SrNb3O6 (P6322), double counting: following, kelvin: 600 by r2SCAN+DMFT at 600 K, paramagnetic → paramagnet's gap by DMFT 0.0 eV, mass enhancement by DMFT 1.13, electronic heat capacity coefficient γ by DMFT, per formula unit 9.3 mJ/(mol K²)
Mn2Pd (Immm), double counting: fixed, kelvin: 1000 by r2SCAN+DMFT at 1000 K with a fixed double counting, paramagnetic → paramagnet's gap by DMFT 0.0 eV, paramagnet's largest lasting local moment along one axis by DMFT 3.65 μB, largest instantaneous local moment along one axis by DMFT 3.79 μB
Rh2FeGa (I4/mmm), double counting: fixed, kelvin: 600 by r2SCAN+DMFT at 600 K with a fixed double counting, paramagnetic → paramagnet's gap by DMFT 0.0 eV, paramagnet's largest lasting local moment along one axis by DMFT 2.90 μB, largest instantaneous local moment along one axis by DMFT 3.08 μB
YMnB2 (Pnma), double counting: fixed, kelvin: 600 by r2SCAN+DMFT at 600 K with a fixed double counting, paramagnetic → paramagnet's gap by DMFT 0.0 eV, paramagnet's largest lasting local moment along one axis by DMFT 1.03 μB, largest instantaneous local moment along one axis by DMFT 2.26 μB
Mn4Sc3HfTi8O24 (R3), double counting: fixed, kelvin: 600 by PBEsol+DMFT at 600 K with a fixed double counting, paramagnetic → paramagnet's gap by DMFT 0.0 eV, paramagnet's largest lasting local moment along one axis by DMFT 4.76 μB, largest instantaneous local moment along one axis by DMFT 4.79 μB
Mn3Fe3Si2P (P-62m), double counting: fixed, kelvin: 600 by r2SCAN+DMFT at 600 K with a fixed double counting, paramagnetic → paramagnet's gap by DMFT 0.0 eV, paramagnet's largest lasting local moment along one axis by DMFT 2.46 μB, largest instantaneous local moment along one axis by DMFT 2.88 μB
Cr3Te4 (C2/m), double counting: fixed, kelvin: 600 by r2SCAN+DMFT at 600 K with a fixed double counting, paramagnetic → paramagnet's gap by DMFT 0.0 eV, paramagnet's largest lasting local moment along one axis by DMFT 3.78 μB, largest instantaneous local moment along one axis by DMFT 3.94 μB
Mn9Fe11Ge12 (P-62m), double counting: fixed, kelvin: 600 by r2SCAN+DMFT at 600 K with a fixed double counting, paramagnetic → paramagnet's gap by DMFT 0.0 eV, paramagnet's largest lasting local moment along one axis by DMFT 2.94 μB, largest instantaneous local moment along one axis by DMFT 3.25 μB
NaWO3 (C2/m), u: 4.0, double counting: following, kelvin: 600 by r2SCAN+DMFT at 600 K with U = 4 eV, paramagnetic → paramagnet's gap by DMFT 0.0 eV, mass enhancement by DMFT 1.16, electronic heat capacity coefficient γ by DMFT, per formula unit 2.4 mJ/(mol K²), paramagnet's largest lasting local moment along one axis by DMFT 0.14 μB, largest instantaneous local moment along one axis by DMFT 1.56 μB
hexagonal Laves phase MgCo2, double counting: fixed, kelvin: 600 by r2SCAN+DMFT at 600 K with a fixed double counting, paramagnetic → paramagnet's gap by DMFT 0.0 eV
Fe2MnSn (P4/mmm), double counting: fixed, kelvin: 600 by r2SCAN+DMFT at 600 K with a fixed double counting, paramagnetic → paramagnet's gap by DMFT 0.0 eV
LiV6O7 (R-3), double counting: following, kelvin: 600 by r2SCAN+DMFT at 600 K, paramagnetic → paramagnet's gap by DMFT 0.0 eV, paramagnet's largest lasting local moment along one axis by DMFT 2.63 μB, largest instantaneous local moment along one axis by DMFT 2.77 μB